* LaHCl2 (space group R3m, #160), sheet, 2-layer: rev-vdW-DF2 ionisation energy 7.69 eV
* eta-trimanganese dinitride, As(Mn) defect (5-fold site), sublattice concentration 1/24: r²SCAN+rVV10 mean density of states in a window of roughly ±0.4 eV centred on E_F 0.329 states/eV per atom, degree of spin polarisation around E_F 10.79 %, total spin magnetic moment of the cell 3.788 μB, maximum atom-resolved spin moment 3.602 μB
* La4PSe2S (space group I4/mmm, #139): PBEsol mean density of states in a window of roughly ±0.4 eV centred on E_F 0.497 states/eV per atom, Voigt–Reuss–Hill shear modulus 42.43 GPa, Hill-averaged Young's modulus 108.4 GPa, second-order elastic constant C11 201.6 GPa, second-order elastic constant C12 21.39 GPa, second-order elastic constant C13 21.47 GPa
* rock salt zirconium(IV) carbide, Br(C) defect, sublattice concentration 1/16: r²SCAN+SOC mean density of states in a window of roughly ±0.4 eV centred on E_F 0.211 states/eV per atom
* Hf3SnSe8 (space group P2/m, #10), Sn(Se)[0] defect (site 2 of 3), vs. pure elements, 24 atoms/cell: rVV10 formation energy E_f 0.90 eV
* Ba2CaRuO6 (space group I4/m, #87): AM05 (remark: not the ground state) mean density of states in a window of roughly ±0.4 eV centred on E_F 0.445 states/eV per atom, degree of spin polarisation around E_F 48.55 %, maximum atom-resolved spin moment 1.102 μB
* Hf2Ta2CN3 (space group P-3m1, #164), Mo(Ta) defect, sublattice concentration 1/8: PBEsol mean density of states in a window of roughly ±0.4 eV centred on E_F 0.307 states/eV per atom
* B13C2 (space group R-3m, #166), Ga(B) defect (next to 5 B and 1 C), sublattice concentration 1/52: HSE12s mean density of states in a window of roughly ±0.4 eV centred on E_F 0.091 states/eV per atom
* LaAgSeTe (space group P21/c, #14): DD-PBE0 theoretical largest gap near E_F 1.136 eV, theoretical highest occupied to lowest unoccupied eigenvalue gap 1.136 eV
* BeZn2Se2Te (space group P3m1, #156), (11-20) facet, d_slab = 9.9 Å: r²SCAN+D3(BJ) electron affinity 3.31 eV
* La2Co4Ge3As (space group P4mm, #99), Ge(Co)[0] defect (next to 2 As and 2 Ge), 30 atoms/cell: PBEsol+DMFT highest long-lived on-site d-electron moment in the paramagnetic (PM) phase 0.482 μB, maximum short-time (τ = 0) d-shell moment 1.467 μB
* alpha-SnO (space group P4/nmm), sheet, 2 layers: r²SCAN+rVV10 ionisation energy 4.74 eV [experiment: SnO (P4/nmm): ionisation energy 4.65 eV (film, p-type, measured in air, photoelectron spectroscopy in air)]
* FeCo2Pt3Ni2 (space group P4mm, #99): r²SCAN+rVV10 mean density of states in a window of roughly ±0.2 eV centred on E_F 0.751 states/eV per atom, degree of spin polarisation around E_F -61.53 %, maximum atom-resolved spin moment 3.062 μB
* Si2CGe (space group Cmm2, #35), V(Ge)[0] defect (site 2 of 2), 32 atoms/cell: LDA mean density of states in a window of roughly ±0.4 eV centred on E_F 0.158 states/eV per atom
* SnGeSi4 (space group P-3m1, #164), Si(Sn)[0] defect, 36 atoms/cell: r2SCAN mean density of states in a window of roughly ±0.4 eV centred on E_F 0.069 states/eV per atom
* Ti6VMoC4 (space group R3m), neutral C vacancy (next to 6 Ti), 24-atom cell, from the pure elements: PBEsol formation energy E_f 2.61 eV
* MgCd3O4 (space group Cmmm, #65): r2SCAN theoretical largest gap near E_F 0.510 eV, theoretical highest occupied to lowest unoccupied eigenvalue gap 0.510 eV
* Pt3Si (space group Pnma), As substituting for Si, 1 in 8: r²SCAN+rVV10+SOC mean density of states in a window of roughly ±0.4 eV centred on E_F 0.321 states/eV per atom
* In2NP (space group P3m1, #156), S(N) defect (site 1 of 3), sublattice concentration 1/9: TM (remark: doubtful: it includes the strain energy of another functional's geometry) energy of substitution -1.90 eV
* Y2VAsO8 (space group I-4m2, #119): rSCAN (remark: doubtful: it includes the strain energy of another functional's geometry) formation enthalpy -3.01 eV/atom
* La2Ni2Ga (space group C2/c, #15), (010) facet, d_slab = 5.5 Å: MACE-MPA-0 (machine-learned potential) surface energy 0.81 J m-2
* Y2Pd2In, (100) film, ≈8 Å thick, Pd → Pt substitution at the outermost Pd sites: HSE06 work function Φ 3.09 eV
* Cs5F4Cl (space group C2/m, #12), (100) facet, d_slab = 12.5 Å: HISS (remark: doubtful: it includes the strain energy of another functional's geometry) surface energy 0.18 J m-2
* Sc4AgAl3 (space group Pmmm, #47), Sc(Al)[0] defect (site 1 of 2), vs. pure elements, 32 atoms/cell: r²SCAN+SOC (remark: doubtful: it includes the strain energy of another functional's geometry) formation energy E_f 1.02 eV
* La2IrRhAu (space group Pm, #6): PBEsol+DMFT highest long-lived on-site d-electron moment in the paramagnetic (PM) phase 0.055 μB, maximum short-time (τ = 0) d-shell moment 1.197 μB, quasiparticle mass enhancement 1.028
* lanthanum orthovanadate (space group I41/a, #88), (001) facet, d_slab = 8.9 Å: HSE06 electron affinity 3.25 eV
* Zr5In (space group Cmmm), (010) surface, 20.4 Å film: HISS work function Φ 3.75 eV
* Mg2ZnHg7S6Se4 (space group C2, #5): revPBE0 (remark: doubtful: it includes the strain energy of another functional's geometry) energy relative to the composition-weighted average of MgZn4S3Se2 and MgHg4S3Se2 in their I-4m2 forms 1.049 meV/atom
* LaPdBi2 (space group C2/m, #12), Sn(Bi) defect (4-fold site), sublattice concentration 1/16: PBEsol mean density of states in a window of roughly ±0.4 eV centred on E_F 0.542 states/eV per atom
* Ga4AlP3Sb2 (space group Cm, #8), Pb(Ga) defect (site 2 of 4), sublattice concentration 1/12: r²SCAN+rVV10 energy of substitution 1.92 eV
* PtPd2Al (space group Fmmm, #69), Sn(Al) defect, sublattice concentration 1/8: r²SCAN+rVV10 mean density of states in a window of roughly ±0.4 eV centred on E_F 0.528 states/eV per atom
* Ti4Co3Ni (space group Amm2): PBEsol aggregate shear-wave velocity V_S 2.726 km s⁻¹, elastic-constant Debye temperature T_D 390.0 K